DFT results

According to HSE06 ΔSCF on r2SCAN+rVV10 geometries, a surface Hf atom (bonded to 5 O, and to Cl of the adsorbate; 0.9 Å below the adsorbate-free surface's top heavy atom; one of 2 alike) beside the adsorbed product of the step HfCl3* → HfCl2* + Cl* (earlier: HfCl4 dissociates at its bond to Cl) on pristine monoclinic HfO₂(-111) (at a coverage of 0.76/nm²) (remark: its lab check passed, but had no case like this; the product may have lower forms; less sure for a transition metal in a compound) has a ΔE_B(Hf 4f7/2) relative to the substrate line of 0.13 eV.